* Al6Re (Cmcm), 0.2 atomic percent excess aluminum: r2SCAN + transition-state theory with r2SCAN vibrations (remark: this method missed its lab check on diffusion in compounds; a lower path may exist; may depend on the cell's size) Ea of the formula-unit net-transport diffusivity (not tracer) at 300 °C, ∥ c 3.93 eV, log10 of the mass-transport (not tracer) diffusion coefficient of whole formula units in cm²/s at 100 °C along the c axis -54.8, log10 of the mass-transport (not tracer) diffusion coefficient of whole formula units in cm²/s at 300 °C along the c axis -36.3, log10 of the mass-transport (not tracer) diffusion coefficient of whole formula units in cm²/s at 400 °C along the c axis -31.1, pre-exponential factor of the net-transport (non-tracer) diffusion coefficient of whole formula units along the c axis 0.02 cm²/s, activation volume of the effective mass-transport diffusion coefficient of complete formula units, non-tracer, ∥ c 1.06 atomic volumes